Crystal  Symmetry  Case  Method  Bulk elastic modulus [GPa]
Mn4FeGe3  P-31m  -  DFT-r2SCAN  108
Na3Ag3W2O6F6  R-3  -  DFT-r2SCAN  58
Ba2CuS3  Immm  -  DFT-r2SCAN  50
NiCoS4  P21/c  -  DFT-r2SCAN  104
Cs3Cd7  Cmmm  -  DFT-r2SCAN  18
Ba2ErV3O11  P21/c  -  r2SCAN+U  75
La3Ni2Ge2  Immm  -  DFT-PBEsol  72
Ca3Mg4Sn4  Immm  -  r2SCAN+rVV10  46
Sc2Si3  Fdd2  -  DFT-r2SCAN  108
TiAl3-type HfGa3  -  -  DFT-r2SCAN  114
Fe3V(PO4)4  Pm  -  r2SCAN+U  62
CaFe2Si2  I4/mmm  -  DFT-r2SCAN  93
Y2MgN  Cmcm  treated as non-magnetic  DFT-r2SCAN  71
Y3U2Ru4  C2/m  -  DFT-r2SCAN  105
In6IrO12  R-3  -  DFT-r2SCAN  170
ordered ZrGe0.125Si0.875  P-1  -  DFT-r2SCAN  147
Sr3Ag2  R-3  -  r2SCAN+rVV10  24
Nb2NiSi2  P4/mbm  -  DFT-r2SCAN  203
AlMoO4  Cmmm  -  r2SCAN+U  246
Te2Se  P63mc  -  DFT-r2SCAN  20
BaZn3Al2  Cmcm  -  DFT-r2SCAN  56
LiGe2N3  Cmc21  -  DFT-r2SCAN  136
Pd5ZnAs  P4/mmm  -  DFT-r2SCAN  164
NiIn2GeO6  P21/c  -  r2SCAN+U  193
ordered MgTe0.5Se0.5  R3m  -  DFT-r2SCAN  42
YScO3 (yttrium orthoscandate)  P63cm  -  DFT-r2SCAN  162
Ga3AlSe4  P63mc  -  r2SCAN+rVV10  32
BaMgBiF  P4/nmm  -  r2SCAN+rVV10  42
La4Mg  I4/mmm  -  DFT-r2SCAN  27
Ge3As2O9  P63/m  -  DFT-r2SCAN  25
Sr4Zr3TiO12  P-1  -  r2SCAN+rVV10  169
La3Te  Pnma  -  DFT-r2SCAN  38